{"compound": "AlN", "system": "N_i-Zr_Al pair, Cs geometry, charge q = 0", "method": "RPBE at r2SCAN's lattice", "bond length N-N (at the defect) [Å]": 1.489}
{"compound": "hydroxylated monoclinic ZrO2(-111) surface (4.5 bridging OH/nm²)", "system": "N atom (bonded to N and O) of intact adsorbed N2O, adsorbed at an areal density of 0.75/nm²", "method": "r2SCAN+rVV10", "bond length N-N [Å]": 1.12, "bond length N-O [Å]": 1.19, "height above the adsorbate-free surface's top heavy atom [Å]": 1.5}